First-principles data

a bilayer of HfSSe (S-Hf-Se from the bottom) on HfSSe (Se-Hf-S from the bottom) in AcB AcB stacking, sites lettered from the bottom, anions in capitals
functional: rev-vdW-DF2
remark: not checked against measurements
interlayer shear mode of rigid layers: 15.2 cm-1
interlayer breathing mode of rigid layers: 30.2 cm-1

GaSe-type Ga₂SeTe bilayer in AbbA CbbC stacking with the layers facing each other through their Te planes, each layer Te-Ga-Ga-Se from the interface outward, sites lettered from the bottom, anions in capitals
functional: rev-vdW-DF2
remark: not checked against measurements
interlayer shear mode of rigid layers: 12.4 cm-1
interlayer breathing mode of rigid layers: 21.8 cm-1